Calculated properties

We ran transition-state theory on ωB97M-V//r2SCAN+rVV10 on the reaction C11H19O2* + H2O → Hthd + OH* at a full inhibitor layer of 2,2,6,6-tetramethyl-3,5-heptanedione (enol) (bound by Hthd + NH2* → C11H19O2* + NH3; 1.7 per nm²) on a-Si3N4 surface bearing 4.3 NH2 groups and 4.3 NH groups per nm² (at a gas pressure of 10 Pa, in a 1.16 nm² simulation cell) (remark: r2SCAN+rVV10 missed its lab check on layers' densities and losses; crowded by its periodic images; its edge-sharing tetrahedra may be unusually reactive; one patch of a glass that a learned potential made; the slab has a lower form) and found that its common logarithm of the net per-site reaction rate in s⁻¹ at 150 °C, competition from other reactions ignored is -10.3, its common logarithm of the net per-site reaction rate in s⁻¹ at 250 °C, competition from other reactions ignored is -8.4, its common logarithm of the net per-site reaction rate in s⁻¹ at 350 °C, competition from other reactions ignored is -7.2 and its common logarithm of the net per-site reaction rate in s⁻¹ at 450 °C, competition from other reactions ignored is -6.3.
We ran r2SCAN+rVV10 on the reaction Ru(tmm)(CO)3 → Ru(tmm)(CO)2* + CO* (Ru(tmm)(CO)3 = tricarbonyl(trimethylenemethane)ruthenium) at a full inhibitor layer of 1,2-ethanedithiol (bound by ethanedithiol → C2H5S2* + ½ H2; 3.2 per nm²), less one molecule per cell, on bare ruthenium(0001) (A = 1.57 nm² per cell) (remark: not checked against measurements; an unconfirmed saddle; other bonds change too) and found that its apparent barrier (transition state vs. separated reactants) is -1.66 eV, its transition-state energy relative to the adsorbed state is 1.34 eV and its TS energy on the inhibited surface relative to that on the uninhibited surface, each at its best site is 2.28 eV.
When the reaction O-H* + HfCl4 → O-HfCl3* + HCl at a full inhibitor layer of 3-hexyne (bound by hexyne + H* → C6H11*; 3.1 per nm²) on TiN(111) with a full monolayer of O at the next-layer N lattice sites and 1/3 ML H bonded to O (at a gas pressure of 10 Pa, in a 1.62 nm² simulation cell) is calculated with transition-state theory on rev-vdW-DF2//r2SCAN+rVV10 (remark: not checked against measurements; from a constrained structure, not a true saddle; the separated products may be too high; the true top may be higher; with estimated vibrations), the common logarithm of the net per-site reaction rate in s⁻¹ at 150 °C, competition from other reactions ignored is -17.8, the common logarithm of the net per-site reaction rate in s⁻¹ at 250 °C, competition from other reactions ignored is -14.7 and the common logarithm of the net per-site reaction rate in s⁻¹ at 350 °C, competition from other reactions ignored is -12.6.
When the reaction Cl* + RuO4 → RuO4Cl* (bound by one of its O in the place of that Cl) on (101)-oriented α-cristobalite SiO2 capped with 4.9 Cl atoms per nm² of surface (at a gas pressure of 10 Pa, in a 1.63 nm² simulation cell) is calculated with transition-state theory on ωB97M-V//r2SCAN+rVV10 (remark: r2SCAN+rVV10 missed its lab check on sticking probabilities), the Arrhenius activation energy at 250 °C, relative to the adsorbed state is 1.52 eV, the decadic logarithm of the rate coefficient in s⁻¹ for reaction out of the adsorbed state at 250 °C is -3.4 and the log10 of forward reaction events per site per second at 250 °C, disregarding the reverse reaction is -11.6.
We ran rev-vdW-DF2//r2SCAN+rVV10 on PH3 adsorbed on Si0.5Ge0.5(100)-(2×1), with one Cl on each dimer atom (1.22 nm² cell) (remark: not checked against measurements; one random arrangement of the alloy) and found that its molecular adsorption energy, E(surface + molecule) − E(surface) − E(molecule) is -0.14 eV.
We ran transition-state theory on r2SCAN+rVV10 on the reaction Si-H* + HfCp(NMe2)3 → Si-Hf(C5H5)(NMe2)2* + HNMe2 (HfCp(NMe2)3 = (cyclopentadienyl)tris(dimethylamido)hafnium) on Si(100)-(2×1), with one NH2 and one H on each dimer, and every NH2 on the same side of the row (1.18 nm² cell, gas at 10 Pa) (remark: this method missed its lab check on sticking probabilities; a lower path may exist; with estimated vibrations) and found that its log10 of the frequency factor for reaction of the adsorbed molecule in s⁻¹ at 250 °C is 10.4 and its decadic logarithm of the rate coefficient in s⁻¹ for reaction out of the adsorbed state at 250 °C is 2.8.
When hydridodimethylaluminium adsorbed on a full inhibitor layer of butanethiol (bound by BuSH → C4H9S* + ½ H2; 6.1 per nm²), less one molecule per cell, on bare copper(111) (A = 1.48 nm² per cell) is calculated with r2SCAN+rVV10, the shortest distance from the molecule's Al to the surface's Cu is 2.77 Å, the shortest distance from the molecule's H to the surface's Cu is 1.61 Å, the smallest separation between an Al atom of the molecule and an S atom of an inhibitor is 2.35 Å, the z(Al, precursor) − z(top heavy atom, undisturbed layer) is -4.3 Å and the net Bader charge on the adsorbed molecule is 0.21 e.
We ran transition-state theory on optB88-vdW//r2SCAN+rVV10 on the reaction MoOCl4 → MoOCl4* (in which the surface's O-H bond parts) on a-HfO2 with a surface OH coverage of 6.7 per nm² (at a gas pressure of 10 Pa, in a 1.19 nm² simulation cell) (remark: r2SCAN+rVV10 missed its lab check on sticking probabilities; a structure isn't fully relaxed; includes a rearrangement of the surface; its electronic state is in doubt; one patch of a glass that a learned potential made; other bonds change too; with estimated vibrations) and found that its decadic logarithm of the rate coefficient in s⁻¹ for reaction out of the adsorbed state at 250 °C is -4.1.
We ran transition-state theory on optB88-vdW//r2SCAN+rVV10 on the reaction PC8H19O3* → C8H18 + PHO3* at a full inhibitor layer of octylphosphonic acid (bound by OctPO3H2 → PC8H18O3* + ½ H2; 5.4 per nm²) on bare tungsten(110) (A = 1.48 nm² per cell) (remark: r2SCAN+rVV10 missed its lab check on layers' densities and losses; with estimated vibrations) and found that its decadic logarithm of the rate constant for the forward step in s⁻¹ at 250 °C is -4.9.
When the reaction GeCl4 → GeCl3* + Cl* (with one of the surface's OH pulled off it and onto the Ge, so that the unit has no bond to the surface) on amorphous Al2O3 with 7.2 OH per nm² (1.11 nm² cell, gas at 10 Pa) is calculated with transition-state theory on ωB97M-V//r2SCAN+rVV10 (remark: r2SCAN+rVV10 missed its lab check on sticking probabilities; a lower path may exist; a product has no bond to the surface, and might desorb; includes a surface proton's move; one patch of a glass that a learned potential made; the product can fall back, so it assumes a further step that takes 1 s; the saddle may be that of another motion; the slab has a lower form; with estimated vibrations), the common logarithm of the net per-site reaction rate in s⁻¹ at 150 °C, competition from other reactions ignored is -1.3, the common logarithm of the net per-site reaction rate in s⁻¹ at 250 °C, competition from other reactions ignored is -3.3, the common logarithm of the net per-site reaction rate in s⁻¹ at 350 °C, competition from other reactions ignored is -5.0 and the common logarithm of the net per-site reaction rate in s⁻¹ at 450 °C, competition from other reactions ignored is -6.2.
We ran transition-state theory on optB88-vdW//r2SCAN+rVV10 on the reaction O-H* + Mo(PhEt)2 → O-Mo(PhEt)(PhEt·H)* (Mo(PhEt)2 = bis(ethylbenzene)molybdenum) on native oxide of tungsten, modeled as amorphous WO3 with 4.1 OH per nm² (at a gas pressure of 10 Pa, in a 1.46 nm² simulation cell) (remark: r2SCAN+rVV10 missed its lab check on sticking probabilities; a lower path may exist; a spin crossing wasn't calculated; an electron probably moves on adsorption; one patch of a glass that a learned potential made; the adsorbed molecule is an ion; the path runs on past a lower product; the path was followed in a higher electronic state; the product can fall back, so it assumes a further step that takes 1 s; with estimated vibrations) and found that its common logarithm of the net per-site reaction rate in s⁻¹ at 150 °C, competition from other reactions ignored is -7.7, its common logarithm of the net per-site reaction rate in s⁻¹ at 250 °C, competition from other reactions ignored is -6.6, its common logarithm of the net per-site reaction rate in s⁻¹ at 350 °C, competition from other reactions ignored is -6.2 and its common logarithm of the net per-site reaction rate in s⁻¹ at 450 °C, competition from other reactions ignored is -7.3.
We ran rev-vdW-DF2//r2SCAN+rVV10 on tris(tert-butoxy)(hydroxy)silane adsorbed on a full inhibitor layer of aniline (bound by aniline → C6H6N* + ½ H2; 2.6 per nm²) on bare Mo(110) (1.54 nm² cell) (remark: not checked against measurements) and found that its molecular adsorption energy, E(surface + molecule) − E(surface) − E(molecule) is -0.84 eV.
When H2 adsorbed on a full inhibitor layer of ethanol (bound by EtOH + OH* → C2H5O* + H2O; 3.4 per nm²) on amorphous MoO3 with 4.1 OH/nm² (model of the native oxide on Mo) (at a gas pressure of 10 Pa, in a 1.46 nm² simulation cell) is calculated with transition-state theory on ωB97M-V//r2SCAN+rVV10 (remark: r2SCAN+rVV10 missed its lab check on layers' densities and losses; one patch of a glass that a learned potential made), the log10 of the equilibrium fractional coverage by the intact molecule at 250 °C, ignoring reactions is -7.8.
We ran r2SCAN+rVV10 on tetrakis(dimethylamido)hafnium adsorbed on bare (001) surface of tetragonal β-Mo2N-type W2N (A = 1.46 nm² per cell) (remark: not checked against measurements; the slab has a lower form) and found that its molecular adsorption energy, E(surface + molecule) − E(surface) − E(molecule) is -4.87 eV.
When the reaction [C2H5O]* + MoCl5 → Cl* + [C2H5O]MoCl4 at a full inhibitor layer of ethanol (bound by EtOH + OH* → C2H5O* + H2O; 4.5 per nm²) on hydroxylated m-ZrO2(-111) surface (4.5 bridging OH/nm²) (at a gas pressure of 10 Pa, in a 1.33 nm² simulation cell) is calculated with transition-state theory on optB88-vdW//r2SCAN+rVV10 (remark: not checked against measurements; from a constrained structure, not a true saddle; in the adsorbed product the ligand only bridges to the surface; the top may be a constrained point on the way into the layer; with estimated vibrations), the common logarithm of the net per-site reaction rate in s⁻¹ at 250 °C, competition from other reactions ignored is 3.5, the common logarithm of the net per-site reaction rate in s⁻¹ at 400 °C, competition from other reactions ignored is 2.6 and the common logarithm of the net per-site reaction rate in s⁻¹ at 550 °C, competition from other reactions ignored is 2.0.